| crystal | space group | system | theory | result |
|---|---|---|---|---|
| Zr4PtCu | I422, tetragonal | +2% biaxial strain in the (100) plane | LAK | calculated band-gap energy 0.00 eV |
| Sc4PtNi2Ga | R-3m, rhombohedral | - | r²SCAN | C33 187.2 GPa; C44 41.95 GPa; Voigt-Reuss-Hill Poisson ratio ν_VRH 0.323; longitudinal sound velocity v_l (polycrystalline) 5.083 km s⁻¹; polycrystalline transverse sound velocity 2.602 km s⁻¹; Debye characteristic temperature from elastic data 337.8 K |